Simulation summary

When the bimolecular oxidative-addition reaction between Pt(CH3)2(CO)2(g) and SiH2Cl2(g) producing Pt(SiH2Cl)(CH3)2Cl(CO)2(g) is calculated with r²SCAN-D4//ωB97X-D3(BJ) (remark: the same calculation in ωB97M-V missed its lab check on activation energies; part of the path wasn't followed, so the barrier may be higher), the activation enthalpy at 298 K relative to the separated reactants on the singlet surface is 145.2 kJ mol⁻¹.
We ran ωB97M-V//ωB97X-D3(BJ) on gas-phase ligand exchange between SiH3N(CH3)2 and Ga(CH3)3 to give SiH2(CH3)(N(CH3)2) and GaH(CH3)2 (remark: not checked against measurements) and found that its activation enthalpy at 298 K relative to the separated reactants on the singlet surface is 75.9 kJ mol⁻¹.
When the vapor-phase conversion of PtCl2(CO)2 and N2O to PtOCl2(CO)2 and N2 via oxygen transfer is calculated with r²SCAN-D4//ωB97X-D3(BJ) (remark: the same calculation in ωB97M-V missed its lab check on activation energies; a lower saddle may exist; strong spin-orbit coupling is left out; a far lower saddle may exist), the TS enthalpy relative to isolated reactants (triplet surface, T = 298 K) is 282.3 kJ mol⁻¹.
When the gas-phase reaction Hf(N(CH3)2)3Cp + cyclo[NHSiH2NHSiH2] → Hf(NHSiH2NHSiH2(cyclo[CHCHCHCHCH]))(N(CH3)2)3 (second reactant: a molecular model of a silazane ring of two Si; surface modeled: silicon nitride) is calculated with PBE0-D3(BJ)//ωB97X-D3(BJ) (remark: not checked against measurements; another of the model's groups binds in the highest saddle, which may lie too low; a structure keeps a stray imaginary mode; part of the path wasn't followed, so the barrier may be higher), the activation enthalpy at 298 K relative to the separated reactants on the singlet surface is 47.9 kJ mol⁻¹.
When the gas-phase silylation reaction SiF4 + Si2Cl6 → SiCl3SiF3 + SiCl3F is calculated with r²SCAN-D4//ωB97X-D3(BJ) (remark: not checked against measurements), the activation enthalpy at 298 K relative to the separated reactants on the singlet surface is 288.4 kJ mol⁻¹.
We ran r²SCAN-D4//ωB97X-D3(BJ) on the gas-phase reaction Zr(N(CH3)2)4 + CH3 → Zr(CH3NCH2)(N(CH3)2)3 + CH4 (remark: the same calculation in ωB97M-V missed its lab check on activation energies) and found that its 298 K activation enthalpy for the doublet channel measured from the separated-reactant asymptote is 13.8 kJ mol⁻¹.
When the gas-phase protolysis Ni(CH2CHCH2)Cp + H2O2 → Ni(OOH)Cp + CH3CHCH2 is calculated with r²SCAN-D4//ωB97X-D3(BJ) (remark: the same calculation in ωB97M-V missed its lab check on activation energies), the TS enthalpy relative to isolated reactants (triplet surface, T = 298 K) is 68.5 kJ mol⁻¹.
When the formation of Ga(CH3CH)(C2H5)2 and CHF3 from Ga(C2H5)3 and CF3 via gas-phase abstraction is calculated with ωB97M-V//ωB97X-D3(BJ) (remark: this method missed its lab check on activation energies), the 298 K activation enthalpy for the doublet channel measured from the separated-reactant asymptote is 15.8 kJ mol⁻¹.
When the gas-phase reaction MoH2Cp2 + HOSiH2OSiH2OH → MoH(OSiH2OSiH2OH)Cp2 + H2 (path: direct proton transfer from the second OH; second reactant: a molecular model of a pair of neighbouring silanols; surface modeled: silica) is calculated with PBE0-D3(BJ)//ωB97X-D3(BJ) (remark: not checked against measurements), the activation enthalpy at 298 K relative to the separated reactants on the singlet surface is 150.9 kJ mol⁻¹.
When the gas-phase abstraction by OH from Cu(dmap)2, giving Cu(CH3N(CH2)CH2CH(CH3)O)(dmap) and H2O (dmap: 1-dimethylamino-2-propoxide) is calculated with ωB97M-V//ωB97X-D3(BJ) (remark: this method missed its lab check on activation energies; spin-contaminated), the activation enthalpy at 298 K relative to the separated reactants on the singlet surface is -17.6 kJ mol⁻¹.
When the gas-phase protolysis Al(CH3)Cl2 + HCl → AlCl3 + CH4 is calculated with r²SCAN-D4//ωB97X-D3(BJ) (remark: the same calculation in ωB97M-V missed its lab check on activation energies), the activation enthalpy at 298 K relative to the separated reactants on the singlet surface is -6.6 kJ mol⁻¹.
When the gas-phase protolysis Sc(Me-amd)Cp2 + CH3OH → Sc(CH3O)Cp2 + HMe-amd (HMe-amd: N,N'-dimethylacetamidine, Me-amd: N,N'-dimethylacetamidinate) is calculated with PW6B95-D3(BJ)//ωB97X-D3(BJ) (remark: the same calculation in ωB97M-V missed its lab check on activation energies; the saddle lies below the separated products), the activation enthalpy at 298 K relative to the separated reactants on the singlet surface is -14.9 kJ mol⁻¹.
We ran ωB97M-V//ωB97X-D3(BJ) on gas-phase ligand exchange between NiCl2 and SiH(CH3)3 to form NiHCl and SiCl(CH3)3 (remark: not checked against measurements) and found that its TS enthalpy relative to isolated reactants (triplet surface, T = 298 K) is 30.9 kJ mol⁻¹.
We ran CCSD(T)//ωB97X-D3(BJ) on the bimolecular oxidative-addition reaction between IrCl3(g) and N2H4(g) producing Ir(NH2)2Cl3(g) (remark: the same calculation in ωB97M-V missed its lab check on activation energies; strong spin-orbit coupling is left out; its basis overbinds saddles with such heavy atoms, so the barrier is probably too low) and found that its TS enthalpy relative to isolated reactants (triplet surface, T = 298 K) is -46.8 kJ mol⁻¹.
We ran PW6B95-D3(BJ)//ωB97X-D3(BJ) on the gas-phase protolysis SiHClI2 + HCl → SiCl2I2 + H2 (remark: the same calculation in ωB97M-V missed its lab check on activation energies) and found that its activation enthalpy at 298 K relative to the separated reactants on the singlet surface is 162.2 kJ mol⁻¹.
We ran CCSD(T)//ωB97X-D3(BJ) on the gas-phase conversion of SiH(CH3)(OCH3)2 to SiH(OCH3)3 via protonolysis by CH3OH with release of CH4 (remark: the same calculation in ωB97M-V missed its lab check on activation energies) and found that its activation enthalpy at 298 K relative to the separated reactants on the singlet surface is 155.2 kJ mol⁻¹.
We ran r²SCAN-D4//ωB97X-D3(BJ) on the gas-phase abstraction Nb(CH3)3Cl2 + OH → Nb(CH2)(CH3)2Cl2 + H2O (remark: the same calculation in ωB97M-V missed its lab check on activation energies) and found that its 298 K activation enthalpy for the doublet channel measured from the separated-reactant asymptote is -30.5 kJ mol⁻¹.
When gas-phase ligand exchange between GeH4 and SiH2I2 to form GeH3I and SiH3I is calculated with CCSD(T)//ωB97X-D3(BJ) (remark: not checked against measurements; its basis overbinds saddles with such heavy atoms, so the barrier is probably too low), the activation enthalpy at 298 K relative to the separated reactants on the singlet surface is 182.3 kJ mol⁻¹.
When the gas-phase protolysis Ti(CH3O)2F2 + CH3OH → Ti(CH3O)3F + HF is calculated with ωB97M-V//ωB97X-D3(BJ) (remark: this method missed its lab check on activation energies; the saddle lies below the separated products), the activation enthalpy at 298 K relative to the separated reactants on the singlet surface is 16.4 kJ mol⁻¹.
When the gas-phase ligand exchange TiHCl3 + SiH4 → TiH2Cl2 + SiH3Cl is calculated with ωB97M-V//ωB97X-D3(BJ) (remark: not checked against measurements; the saddle lies below the separated products), the activation enthalpy at 298 K relative to the separated reactants on the singlet surface is 95.6 kJ mol⁻¹.
We ran PW6B95-D3(BJ)//ωB97X-D3(BJ) on the reaction of Ni(tmeda)Cl2 with Cl in the gas phase to form Ni(CH3N(CH3)CH2CHN(CH3)CH3)Cl2 + HCl (tmeda: tetramethylethylenediamine) (remark: the same calculation in ωB97M-V missed its lab check on activation energies; spin-contaminated; part of the path wasn't followed, so the barrier may be higher) and found that its 298 K activation enthalpy for the doublet channel measured from the separated-reactant asymptote is -48.3 kJ mol⁻¹.
We ran PBE0-D3(BJ)//ωB97X-D3(BJ) on the gas-phase protolysis AlH(CH3)2 + PH3 → AlH(CH3)(PH2) + CH4 (remark: the same calculation in ωB97M-V missed its lab check on activation energies) and found that its activation enthalpy at 298 K relative to the separated reactants on the singlet surface is 61.9 kJ mol⁻¹.
When the gas-phase oxidative addition Ir(hfac)(CO)2 + N2H4 → Ir(hfac)(NH2)2(CO)2 (hfac: hexafluoroacetylacetonate) is calculated with r²SCAN-D4//ωB97X-D3(BJ) (remark: the same calculation in ωB97M-V missed its lab check on activation energies; spin-contaminated), the activation enthalpy at 298 K relative to the separated reactants on the singlet surface is 135.9 kJ mol⁻¹.
When the gas-phase ligand exchange PtH2(MeCp)(CH3) + BH3 → PtH3(MeCp) + BH2CH3 is calculated with r²SCAN-D4//ωB97X-D3(BJ) (remark: not checked against measurements), the activation enthalpy at 298 K relative to the separated reactants on the singlet surface is 41.0 kJ mol⁻¹.
When the gas-phase conversion of TaBr4F to TaBr3F2 via protonolysis by HF with release of HBr is calculated with PBE0-D3(BJ)//ωB97X-D3(BJ) (remark: the same calculation in ωB97M-V missed its lab check on activation energies), the activation enthalpy at 298 K relative to the separated reactants on the singlet surface is -5.0 kJ mol⁻¹.
When the gas-phase protolysis SiH(N(CH3)2)(OH)2 + H2O → Si(N(CH3)2)(OH)3 + H2 is calculated with PW6B95-D3(BJ)//ωB97X-D3(BJ) (remark: the same calculation in ωB97M-V missed its lab check on activation energies), the activation enthalpy at 298 K relative to the separated reactants on the singlet surface is 118.4 kJ mol⁻¹.
When the gas-phase oxidative addition Pt(CH2CHCH2)2 + HCl → PtH(CH2CHCH2)2Cl is calculated with r²SCAN-D4//ωB97X-D3(BJ) (remark: the same calculation in ωB97M-V missed its lab check on activation energies), the activation enthalpy at 298 K relative to the separated reactants on the singlet surface is 63.8 kJ mol⁻¹.
When the gas-phase ligand exchange SiBr4 + AlI3 → SiBr3I + AlBrI2 is calculated with PW6B95-D3(BJ)//ωB97X-D3(BJ) (remark: not checked against measurements), the activation enthalpy at 298 K relative to the separated reactants on the singlet surface is 53.4 kJ mol⁻¹.
When the gas-phase protolysis Al(CH3)2Cl + HN(CH3)2 → Al(N(CH3)2)(CH3)Cl + CH4 is calculated with PW6B95-D3(BJ)//ωB97X-D3(BJ) (remark: the same calculation in ωB97M-V missed its lab check on activation energies), the activation enthalpy at 298 K relative to the separated reactants on the singlet surface is 8.9 kJ mol⁻¹.
When gas-phase ligand exchange between BBr3 and SiH2I2 to form BBr2I and SiH2BrI is calculated with PW6B95-D3(BJ)//ωB97X-D3(BJ) (remark: not checked against measurements), the activation enthalpy at 298 K relative to the separated reactants on the singlet surface is 101.3 kJ mol⁻¹.
We ran ωB97M-V//ωB97X-D3(BJ) on the gas-phase abstraction Cu(hfac)(vtms) + H → Cu(Si(CH2)(CH3)2(CHCH2))(hfac) + H2 (hfac: hexafluoroacetylacetonate, vtms: vinyltrimethylsilane, SiC5H12) (remark: this method missed its lab check on activation energies) and found that its 298 K activation enthalpy for the doublet channel measured from the separated-reactant asymptote is 37.4 kJ mol⁻¹.
When the bimolecular oxidative-addition reaction between PtCl2(CO)2(g) and H2S(g) producing PtH(SH)Cl2(CO)2(g) is calculated with PW6B95-D3(BJ)//ωB97X-D3(BJ) (remark: the same calculation in ωB97M-V missed its lab check on activation energies), the activation enthalpy at 298 K relative to the separated reactants on the singlet surface is 158.4 kJ mol⁻¹.